Computed values

Ir3NiCo2 (P-62m); r²SCAN; maximum local magnetic moment: 2.20 Bohr magnetons; saturation magnetization: 1.04 T; unsigned degree of spin polarisation at EF: 41 %; energy change from FM to the most stable non-FM ordering: 95 meV per magnetic atom
Ge2C (C2/m); r²SCAN; maximum local magnetic moment: 0.22 Bohr magnetons; saturation magnetization: 0.00 T; unsigned degree of spin polarisation at EF: 0.00 %; energy change from FM to the most stable non-FM ordering: -5 meV per magnetic atom